DFT results

Calculations on TeSeO4 (Pmc21, #26) with r2SCAN+rVV10 (remark: doubtful: the cell and its end members may not have kept one structure) yield an excess enthalpy over a mechanical mixture of Pmc21 SeO2 and Pmc21 TeO2 of -4.425 meV/atom.